We ran PET-OMat-S+D3(BJ) (machine-learned potential) on Al$_6$As$_5$Sb in P3m1 (-1.5% biaxial strain in the (0001) plane) and found that its E$_{strain}$ is 4.938 meV atom⁻¹ and its mean in-plane normal stress in the tension-positive convention is -2.263 GPa.
When KAsF$_4$ in C2 (+0.75% biaxial strain in the (001) plane) is calculated with r2SCAN+D3(BJ)-ATM, the E$_{strain}$ is 0.172 meV atom⁻¹ and the mean in-plane normal stress in the tension-positive convention is 0.221 GPa.
When Zn$_4$MgSe$_2$Te$_3$ in R3m (+1% uniaxial strain along [1-100]) is calculated with SevenNet-l3i5 (machine-learned potential), the E$_{strain}$ is 0.449 meV atom⁻¹ and the applied uniaxial stress (σ > 0 for tension) is 0.516 GPa.
We ran GGA-PBEsol on AlInScN$_3$ in P3m1 (+1% biaxial strain in the (0001) plane) and found that its E$_{strain}$ is 3.160 meV atom⁻¹ and its mean in-plane normal stress in the tension-positive convention is 4.749 GPa.
When Zn$_3$Cd$_2$Se$_3$Te$_2$ in R3m (-1% biaxial strain in the (11-20) plane) is calculated with r2SCAN meta-GGA, the E$_{strain}$ is 1.601 meV atom⁻¹ and the mean in-plane normal stress in the tension-positive convention is -0.937 GPa.
We ran PET-OMAD-S+D3(BJ) (machine-learned potential) on Zn$_2$Mg$_2$BeTe$_5$ in R3m (+2.4% uniaxial strain along [1-100]) and found that its E$_{strain}$ is 2.735 meV atom⁻¹ and its applied uniaxial stress (σ > 0 for tension) is 1.290 GPa.
When Sn4Si3C in P3m1 (+2.25% biaxial strain in the (0001) plane, other dimensions held) is calculated with GFN1-xTB (tight binding), the E$_{strain}$ is 10.39 meV atom⁻¹ and the mean in-plane normal stress in the tension-positive convention is 3.126 GPa.
We ran r2SCAN meta-GGA on OsRbCsO$_2$F$_4$ in Cm (+3% biaxial strain in the (001) plane) and found that its E$_{strain}$ is 4.991 meV atom⁻¹ and its mean in-plane normal stress in the tension-positive convention is 1.461 GPa.
When SnSSe in I4$_1$md (+1.5% uniaxial strain along [110]) is calculated with r2SCAN meta-GGA, the E$_{strain}$ is 0.847 meV atom⁻¹ and the applied uniaxial stress (σ > 0 for tension) is 0.717 GPa.
When orthorhombic BaSi$_2$ (+1.6% biaxial strain in the (010) plane) is calculated with SG4, the E$_{strain}$ is 2.602 meV atom⁻¹ and the mean in-plane normal stress in the tension-positive convention is 0.960 GPa.
When GaInSc$_2$N$_4$ in R3m (+2.4% uniaxial strain along [0001], other dimensions held) is calculated with SCAN+rVV10, the E$_{strain}$ is 7.836 meV atom⁻¹ and the applied uniaxial stress (σ > 0 for tension) is 10.13 GPa.
When Al$_2$Ca$_3$As$_4$ in C2/c (+2.4% biaxial strain in the (010) plane) is calculated with r2SCAN meta-GGA, the E$_{strain}$ is 8.864 meV atom⁻¹ and the mean in-plane normal stress in the tension-positive convention is 2.228 GPa.
We ran GFN1-xTB (tight binding) on Si$_2$CN$_4$ in Aea2 (+1% biaxial strain in the (001) plane) and found that its E$_{strain}$ is 2.889 meV atom⁻¹ and its mean in-plane normal stress in the tension-positive convention is 3.216 GPa.
When ZrS$_3$ in P2$_1$/m (-2% uniaxial strain along [100]) is calculated with PET-OMat-S+D3(BJ) (machine-learned potential), the E$_{strain}$ is 2.978 meV atom⁻¹ and the applied uniaxial stress (σ > 0 for tension) is -2.434 GPa.
When NiPdO$_2$ in R$\bar{3}$m (+1% biaxial strain in the (0001) plane) is calculated with MACE-MPA-0 (machine-learned potential), the E$_{strain}$ is 1.221 meV atom⁻¹ and the mean in-plane normal stress in the tension-positive convention is 1.750 GPa.
When ordered In$_{0.5}$Al$_{0.5}$P in P3m1 (-1.5% biaxial strain in the (0001) plane) is calculated with GFN1-xTB (tight binding), the E$_{strain}$ is 4.753 meV atom⁻¹ and the mean in-plane normal stress in the tension-positive convention is -2.179 GPa.
We ran GGA-PBEsol on NaZn2GaO4 in I-42m (+2% biaxial strain in the (110) plane) and found that its E$_{strain}$ is 4.772 meV atom⁻¹ and its mean in-plane normal stress in the tension-positive convention is 3.173 GPa.
We ran GGA-PBEsol on BeCN$_2$ in I$\bar{4}$m2 (+4.5% biaxial strain in the (001) plane, other dimensions held) and found that its E$_{strain}$ is 21.93 meV atom⁻¹ and its mean in-plane normal stress in the tension-positive convention is 8.108 GPa.
When BiTeF in P63mc (+2% biaxial strain in the (0001) plane) is calculated with PET-MAD-S 1.6 (machine-learned potential), the E$_{strain}$ is 5.843 meV atom⁻¹ and the mean in-plane normal stress in the tension-positive convention is 1.619 GPa.
When B$_2$NP in I$\bar{4}$2d (+2% uniaxial strain along [100], other dimensions held) is calculated with GFN1-xTB (tight binding), the E$_{strain}$ is 4.906 meV atom⁻¹ and the applied uniaxial stress (σ > 0 for tension) is 8.950 GPa.
We ran r2SCAN meta-GGA on ordered Sc$_{0.5}$Ga$_{0.5}$N in Cm (+2% uniaxial strain along [010], other dimensions held) and found that its E$_{strain}$ is 4.227 meV atom⁻¹ and its applied uniaxial stress (σ > 0 for tension) is 5.311 GPa.
We ran DFT-LDA on Pb$_3$Sn$_2$Se$_2$Te$_3$ in R3m (-0.8% uniaxial strain along [1-100]) and found that its E$_{strain}$ is 0.331 meV atom⁻¹ and its applied uniaxial stress (σ > 0 for tension) is -0.508 GPa.
We ran GFN1-xTB (tight binding) on In2Ga4AlP7 in Imm2 (-1% uniaxial strain along [100]) and found that its E$_{strain}$ is 0.688 meV atom⁻¹ and its applied uniaxial stress (σ > 0 for tension) is -0.958 GPa.
When CdZn5SSe5 in Cm (+3.6% shear strain between [001] and [010]) is calculated with PET-OMAD-S (machine-learned potential), the E$_{strain}$ is 2.101 meV atom⁻¹ and the shear stress τ is 0.814 GPa.